Simulation summary

Within PET-OMat-S (machine-learned potential), MgAl$_2$Se$_4$ (space group #46) (Ima2 ordering) is found to have an energy relative to the P-42m order of 28.24 meV/atom.